Computed values

Pd-Au-In compound PdAu2In3 in Cmmm, -3% (100) biaxial strain | PET-OMAD-S (machine-learned potential) (remark: doubtful: it relaxed to a cell whose proportions differ from the given one's by over 8%) | energy relative to the unstrained cell: 13.68 meV/atom | mean in-plane stress, positive in tension: -3.833 GPa
ordered Ge0.75Si0.25 in R3m, -3% equibiaxial strain in (10-10), other strain components zero | PET-OMAD-S (machine-learned potential) | energy relative to the unstrained cell: 22.55 meV/atom | mean in-plane stress, positive in tension: -5.885 GPa
Co3 Ge1 Si2 Ti3 in P-6, under uniaxial strain of +1.2% in the [1-100] direction | PET-OMat-S (machine-learned potential) | energy relative to the unstrained cell: 1.073 meV/atom | uniaxial stress, positive in tension: 2.221 GPa
Cd1 O7 Si2 Sn1 in C2, -1.5% (001) biaxial strain | MACE-MPA-0 (machine-learned potential) | energy relative to the unstrained cell: 3.473 meV/atom | mean in-plane stress, positive in tension: -3.021 GPa
titanium vanadium carbide TiVC2 in R-3m, +2% equibiaxial strain in (11-20), other strain components zero | PET-OMAD-S (machine-learned potential) | energy relative to the unstrained cell: 13.13 meV/atom | mean in-plane stress, positive in tension: 11.12 GPa
hieratite (K2SiF6), under uniaxial strain of +1.6% in the [001] direction | BLYP | energy relative to the unstrained cell: 0.373 meV/atom | uniaxial stress, positive in tension: 0.546 GPa
ZrTiS2Se2 in P3m1, -1% biaxial strain in the (0001) plane | PBE+D3(BJ) | energy relative to the unstrained cell: 2.164 meV/atom | mean in-plane stress, positive in tension: -1.366 GPa
Ge1 O4 Ti1 in P-3m1, under uniaxial strain of +1.5% in the [11-20] direction | MACE-MPA-0 (machine-learned potential) | energy relative to the unstrained cell: 0.835 meV/atom | uniaxial stress, positive in tension: 0.769 GPa
ordered ZnSn0.5Si0.25Ge0.25N2 in P1, -2% (001) biaxial strain | SevenNet-0 (machine-learned potential) | energy relative to the unstrained cell: 8.357 meV/atom | mean in-plane stress, positive in tension: -5.331 GPa
ferroelectric LiNbO3 in R3c, under uniaxial strain of -2% in the [11-20] direction | PET-MAD-S 1.6+D3(BJ) (machine-learned potential) | energy relative to the unstrained cell: 2.311 meV/atom | uniaxial stress, positive in tension: -3.538 GPa
MgPb2Se2Te in Imm2, -1.5% biaxial strain in the (010) plane | PBEsol | energy relative to the unstrained cell: 6.028 meV/atom | mean in-plane stress, positive in tension: -2.391 GPa
ordered Ga0.5Al0.5Se0.5S0.5 in P3m1, +1.2% (0001) biaxial strain | MACE-MPA-0+D3(BJ) (machine-learned potential) | energy relative to the unstrained cell: 2.320 meV/atom | mean in-plane stress, positive in tension: 1.303 GPa
VTi3Si4 in Pmmm, +0.5% biaxial strain in the (001) plane | MACE-MPA-0 (machine-learned potential) | energy relative to the unstrained cell: 0.348 meV/atom | mean in-plane stress, positive in tension: 0.789 GPa
Al1 As1 Ga1 N1 in P3m1, under uniaxial strain of +1.2% in the [11-20] direction | MACE-MPA-0 (machine-learned potential) | energy relative to the unstrained cell: 0.724 meV/atom | uniaxial stress, positive in tension: 1.211 GPa
Ge9 Si1 Sn2 in Cm, uniaxial [001] strain of +1.5%, laterally clamped | SevenNet-l3i5 (machine-learned potential) | energy relative to the unstrained cell: 1.597 meV/atom | uniaxial stress, positive in tension: 1.330 GPa
silver copper sulfide AgCuS in Cmcm, +0.75% (100) biaxial strain | PBEsol | energy relative to the unstrained cell: 0.178 meV/atom
ordered ZnS0.75Se0.25 in P3m1, +1.5% equibiaxial strain in (0001), other strain components zero | Stillinger-Weber (force field) | energy relative to the unstrained cell: 5.178 meV/atom | mean in-plane stress, positive in tension: 2.640 GPa
ordered W0.5Mo0.5SSe in P-6m2, +2.4% (0001) biaxial strain | GFN1-xTB (tight binding) (remark: doubtful: it relaxed to a cell whose proportions differ from the given one's by over 8%) | energy relative to the unstrained cell: 12.14 meV/atom | mean in-plane stress, positive in tension: 4.291 GPa
ordered Ta0.5Nb0.5Ru3 in P4/mmm, under uniaxial strain of +0.75% in the [100] direction | r2SCAN (remark: doubtful) | energy relative to the unstrained cell: 0.433 meV/atom
ordered Ga0.5Al0.5As0.5Sb0.5 in Pmm2, under uniaxial strain of -2% in the [100] direction | PBE | energy relative to the unstrained cell: 3.223 meV/atom | uniaxial stress, positive in tension: -1.895 GPa
S1 Se1 W1, two-dimensional (2D) nanosheet, both in-plane lattice constants changed by -1% | PBEsol | energy relative to the unstrained cell: 3.289 meV/atom | mean in-plane stress, positive in tension: -1.728 N/m
Cu1 O1 Sc1 Te1 in Pmm2, +1% (001) biaxial strain | PBE | energy relative to the unstrained cell: 2.224 meV/atom | mean in-plane stress, positive in tension: 1.829 GPa
ordered Sn0.875Si0.125 in P3m1, -0.75% (0001) biaxial strain | PBEsol | energy relative to the unstrained cell: 1.215 meV/atom | mean in-plane stress, positive in tension: -0.785 GPa
ordered Ge0.3Si0.7 in R3m, -0.8% (010) biaxial strain | Tersoff (force field) | energy relative to the unstrained cell: 1.609 meV/atom | mean in-plane stress, positive in tension: -1.573 GPa